Computed values

crystal	symmetry	system	theory	remark	result	lab value
GaAl4As5	I-4m2	-	r2SCAN+rVV10	doubtful: it includes the strain energy of another functional's geometry	enthalpy of formation -0.6 eV atom⁻¹	-
Ti2CoPd2Si4	P-3m1	-	r2SCAN meta-GGA	-	cell volume per atom 15 Å3/atom	-
B2 CaCd	-	-	HSE06 hybrid DFT	-	computed band gap 0.0 eV	-
C4HClN2S2	P2_1/c, monoclinic	-	HSE06+D3(BJ)	without LO-TO splitting	maximum zone-center phonon frequency (no LO-TO splitting) 3201 cm-1	-
KGaSnS4	I-4, tetragonal	-	r2SCAN meta-GGA	-	unit cell dimension a 6.772 Å; c-axis lattice parameter 8.667 Å; ρ 2.973 g/cm³; average nearest-neighbour interatomic distance 2.426 Å	KGaSnS4 (cubic, Pa-3): density 3.19 g/cm³ (X-ray density)
Cu2Sn2Te3	P2_1/c, monoclinic	at 4 GPa	TM	-	computed band gap 0.0 eV	-
CuAu-ordered In0.5Ga0.5P	P-4m2, tetragonal	+2.4% biaxial strain in the (001) plane, other dimensions held	DFT (PBEsol)	-	computed band gap 0.7 eV	unstrained In0.5Ga0.5P (alloy, F-43m): band gap 1.85 eV (direct)
ordered W0.25Mo0.75	Fm-3m, cubic	at 5 GPa	vdW-DF2	-	bulk modulus B 258 GPa	-
Ag3BiSe4	I-42m	-	MS2	-	computed band gap 0.0 eV	-
Hf2Zn3Si	Fmmm, orthorhombic	-	optB88-vdW	-	computed band gap 0.0 eV	-
Ni3Ag2Cu2	C2/m, monoclinic	-	DFT (PBEsol)	-	computed band gap 0.0 eV	-
HfZrSi2	P4/mmm	+3% uniaxial strain along [100]	DFT-LDA	-	D(E) averaged from about 0.2 eV below to about 0.2 eV above EF 0.249 states/eV per atom; average band velocity magnitude at EF 3.874 10⁵ m/s	-